Calculated properties

Task: estimate the DFT-r2SCAN result for pyrochlore FeF3.
Answer: formation energy -2.59 eV per atom
Experiment gives FeF3 (R-3c) a formation enthalpy of -2.7 eV/atom (298 K).

Q: What does PBEsol+DMFT at 600 K with a fixed double counting give for LuMn2SiC (Cmcm) (double counting: fixed, kelvin: 600)?
A: The magnetic ions' share of the states at the poorer edge of the gap by DMFT, taken as 0 if there is no gap or a wide band sets it is 0.0 % and the mean lasting moment of the Mn atoms by DMFT is 1.0 μB.

Q: What does DFT-r2SCAN give for β-NiZn (Pm-3m)?
A: The density is 8.90 g/cm³, the energy above competing phases is 11 meV/atom, the cohesive energy is 3.31 eV/atom and the states at Fermi level is 0.39 per eV per atom.

Task: estimate the DFT-r2SCAN result for MnPdCuGe (I-4m2).
Answer: density 8.74 g/cm³, cohesive energy 3.99 eV/atom and states at Fermi level 0.317 per eV per atom

Task: estimate the DFT-r2SCAN result for V3C (I-4).
Answer: volume 10.7 Å³ per atom

Task: estimate the DFT-r2SCAN result for SrPbTe2 (R-3m).
Answer: magnetic moment 0.00 μB per atom

Q: What does DFT-r2SCAN give for Ba3Ag (P63/mmc)?
A: The magnetic moment is 0.00 μB per atom.

Q: What does DFT-r2SCAN give for Ba3BiMnF5 (R-3m)?
A: The magnetic moment is 0.00 μB per atom.